Simulation summary

- SiC4 [#160], V_C^{0} (site 7 of 8), 40-atom cell: PBE+D3 (remark: doubtful) net magnetic moment of the simulation cell (spin only) 0.375 Bohr magnetons, maximum site-projected spin moment 0.082 Bohr magnetons
- K5Te3 [#87], V_K^{0} (15-fold site), 32-atom cell: PBE net magnetic moment of the simulation cell (spin only) 0.999 Bohr magnetons, maximum site-projected spin moment 0.111 Bohr magnetons
- In2Ga2SSe3 [P3m1], As substituting for S, 1 in 4: r2SCAN (remark: doubtful: the moment doesn't fit the electron count, so bands are partly filled on this k-mesh) net magnetic moment of the simulation cell (spin only) 0.556 Bohr magnetons, maximum site-projected spin moment 0.069 Bohr magnetons
- cubic La2O3 [Ia-3], Ba substituting for La (site 2 of 2), 1 in 16: r2SCAN (remark: doubtful: the moment doesn't fit the electron count, so bands are partly filled on this k-mesh) net magnetic moment of the simulation cell (spin only) 0.565 Bohr magnetons, maximum site-projected spin moment 0.050 Bohr magnetons
- ReNa5O6 [#12], V_Na^{0} (site 3 of 3), 36-atom cell: rSCAN net magnetic moment of the simulation cell (spin only) 1 Bohr magnetons, maximum site-projected spin moment 0.192 Bohr magnetons
- half-Heusler BiCoHf, Ru_Co, 1 in 8: BLYP (remark: doubtful) net magnetic moment of the simulation cell (spin only) 0.233 Bohr magnetons, maximum site-projected spin moment 0.022 Bohr magnetons
- GeSi2O6 [C2], Ga substituting for Si, 1 in 8: LDA net magnetic moment of the simulation cell (spin only) 1 Bohr magnetons, maximum site-projected spin moment 0.151 Bohr magnetons
- SnZrBa2O6 [#87], Cu_i^{0}, 30-atom cell: RPBE (remark: doubtful) net magnetic moment of the simulation cell (spin only) 0.108 Bohr magnetons, maximum site-projected spin moment 0.022 Bohr magnetons
- Zn3Cd2MgO6 [#156], Al_Zn (site 3 of 3), 16.7% Al: r2SCAN (remark: doubtful) net magnetic moment of the simulation cell (spin only) 0.102 Bohr magnetons, maximum site-projected spin moment 0.020 Bohr magnetons
- InCu2ScO4 [#164], Cu_In^{0}, under -1% of biaxial strain in the (0001) plane, 32-atom cell: optB88-vdW net magnetic moment of the simulation cell (spin only) 1.994 Bohr magnetons, maximum site-projected spin moment 0.740 Bohr magnetons
- AlScN2 [#166], V_Sc^{0}, 28-atom cell: PBEsol (remark: doubtful: the moment doesn't fit the electron count, so bands are partly filled on this k-mesh) net magnetic moment of the simulation cell (spin only) 0.640 Bohr magnetons, maximum site-projected spin moment 0.062 Bohr magnetons
- SnAl6ZnN8 [#6], V_N^{0} (site 3 of 6), 32-atom cell: PBE (remark: doubtful: the moment doesn't fit the electron count, so bands are partly filled on this k-mesh) net magnetic moment of the simulation cell (spin only) 0.703 Bohr magnetons, maximum site-projected spin moment 0.072 Bohr magnetons
- Ti2ZrHfO8 [#3], Ta_Ti (site 2 of 2), 1 in 4: revPBE net magnetic moment of the simulation cell (spin only) 1 Bohr magnetons, maximum site-projected spin moment 0.349 Bohr magnetons
- Ti3HfO8 [#8], N_O (site 2 of 8), 12.5% N: r2SCAN net magnetic moment of the simulation cell (spin only) 1 Bohr magnetons, maximum site-projected spin moment 0.565 Bohr magnetons
- theta-aluminum(III) oxide, V_Al^{0} (4-fold site), 30-atom cell: PBEsol net magnetic moment of the simulation cell (spin only) 2.999 Bohr magnetons, maximum site-projected spin moment 0.613 Bohr magnetons
- wurtzite AlN [P63mc], neutral Al interstitial, under +1% of biaxial strain in the (0001) plane, 36-atom cell: HSE06+D3(BJ)-ATM (remark: doubtful) net magnetic moment of the simulation cell (spin only) 1 Bohr magnetons
- NiNa2O2 [#71], V_Ni^{0}, 35-atom cell: PBEsol net magnetic moment of the simulation cell (spin only) 2 Bohr magnetons, maximum site-projected spin moment 0.338 Bohr magnetons
- Ge3Si3N8 [#44], Bi_Ge (4-fold site), 1 in 6: mBJ (remark: doubtful) net magnetic moment of the simulation cell (spin only) 0.500 Bohr magnetons, maximum site-projected spin moment 0.113 Bohr magnetons
- La2SiO5 [P21/c], In substituting for Si, 1 in 4: PBEsol net magnetic moment of the simulation cell (spin only) 0.999 Bohr magnetons, maximum site-projected spin moment 0.272 Bohr magnetons
- CoRh4Fe5 [#83], Pt_Fe (8-fold site), 20% Pt: PBEsol net magnetic moment of the simulation cell (spin only) 17.26 Bohr magnetons, maximum site-projected spin moment 3.062 Bohr magnetons
- AlInPAs [#160], As_i^{0}, 32-atom cell: LDA (remark: doubtful) net magnetic moment of the simulation cell (spin only) 0.000 Bohr magnetons, maximum site-projected spin moment 0.000 Bohr magnetons
- tetragonal rutile tin(IV) oxide, V_Sn^{0}, under +2% of biaxial strain in the (001) plane, 24-atom cell: LDA net magnetic moment of the simulation cell (spin only) 3.969 Bohr magnetons, maximum site-projected spin moment 0.604 Bohr magnetons
- GaTlZnO4 [#160], V_Tl^{0}, 28-atom cell: LDA net magnetic moment of the simulation cell (spin only) 3 Bohr magnetons, maximum site-projected spin moment 0.288 Bohr magnetons
- Y3SiN4Br [P-43m], Hf substituting for Y, 1 in 12: PBE (remark: doubtful) net magnetic moment of the simulation cell (spin only) 0.992 Bohr magnetons